Computed values

With r²SCAN, we obtain for Sr3Ca3Al4Te2O18 (P321) an E_form of -2.79 eV/atom. With r²SCAN, we obtain for Ge2ON2 (Pmma) an E_form of -0.11 eV/atom. With r2SCAN+rVV10, we obtain for CsMn2TlSb2 (P4mm) an E_form of -0.36 eV/atom. Calculations on Eu3Dy2Si3 (I4/m) with r²SCAN yield an E_form of -0.66 eV/atom. With r²SCAN, we obtain for CuSi3 (R-3m) an E_form of 0.16 eV/atom. Calculations on CoGe7 (R-3m) with r²SCAN yield an E_form of 0.04 eV/atom. Calculations on BaAg2MnO6 (Pnma) with r²SCAN yield an E_form of -1.26 eV/atom. With r2SCAN+rVV10, we obtain for Bi2FeTe5 (I4/mmm) an E_form of -0.01 eV/atom. Calculations on Hf6CrMn3Ga2N2 (R-3m) with r²SCAN yield an E_form of -0.79 eV/atom. Calculations on YMn2CmO3Se2 (C222) with r²SCAN yield an E_form of -2.44 eV/atom. Calculations on CaAlGe3 (P-3m1) with r²SCAN yield an E_form of -0.37 eV/atom. With r²SCAN, we obtain for CuPd2F6 (P21/c) an E_form of -1.55 eV/atom. Calculations on MgZnNiPtS4 (Pm) with r2SCAN+rVV10 yield an E_form of -0.86 eV/atom. Calculations on WSi3 (I4/mmm) with r²SCAN yield an E_form of -0.11 eV/atom. Calculations on ScGa2N3 (R3m) (spin-restricted) with r²SCAN yield an E_form of -1.07 eV/atom. With r²SCAN, we obtain for Ti4CrC5 (I4/m) an E_form of -0.74 eV/atom.